{"formula": "3R-CuScO2", "case": "applied [11-20]–[1-100] shear of +2.25%", "xc": "r2SCAN+D3(BJ)", "strain energy E_s [meV/atom]": 1.535, "shear stress [GPa]": 1.740}
{"formula": "NaSi2N3", "sg": "Cmc2_1", "case": "uniaxially strained by -1.6% along [010]", "xc": "DFT-PBEsol", "strain energy E_s [meV/atom]": 2.495, "uniaxial stress σ (positive in tension) [GPa]": -4.592}
{"formula": "ordered Ba0.5Ca0.5FCl", "sg": "P4mm", "case": "uniaxially strained by +0.8% along [001]", "xc": "SevenNet-0 (machine-learned potential)", "strain energy E_s [meV/atom]": 0.142, "uniaxial stress σ (positive in tension) [GPa]": 0.277}
{"formula": "ordered InGa0.5Al0.5O3", "sg": "Cm", "case": "uniaxially strained by -0.8% along [010]", "xc": "DFT-PBE", "strain energy E_s [meV/atom]": 0.498, "uniaxial stress σ (positive in tension) [GPa]": -1.486}